Simulation summary

ThRh2B2C (space group I4/mmm)
functional: MS-B86bl
remark: doubtful: it includes the strain energy of another functional's geometry
ΔHf: -0.69 eV atom⁻¹

CrZrCN (space group R3m), (11-20) surface, 7.9 Å film
functional: GGA-PBEsol
remark: not the ground state; doubtful
⟨dNN⟩: 1.953 angstrom
extent of the slab's atomic coordinates along the surface normal: 6.228 angstrom
shortest interatomic distance d_min: 1.835 angstrom

NiSeS, atomically thin sheet
functional: GGA-PBEsol
vacuum work function: 4.96 eV

YAuAgAl (space group F-43m), neutral antisite yttrium on the gold sublattice, 32-atom cell
functional: HSE
N(E) within ~0.4 eV of EF: 0.290 states/eV per atom

CoNi5 (space group P2/m)
functional: PBEsol+SOC
N(E) within ~0.2 eV of EF: 1.383 states/eV per atom
maximum spin magnetic moment on a single atom: 1.687 Bohr magnetons
maximum absolute m_orb over all atomic sites: 0.071 Bohr magnetons

Hf3Fe2Ni (space group P4/mmm), neutral hafnium vacancy defect (next to 8 Fe), 24-atom cell
functional: r²SCAN
N(E) within ~0.4 eV of EF: 0.608 states/eV per atom

scheelite gadolinium vanadate (001) surface, 8.5 Å film
functional: HSE12s
theoretical band gap Eg: 4.59 eV

Ta2Pd (space group P4/nmm)
functional: rVV10
average volume per atom: 17.5 Å3/atom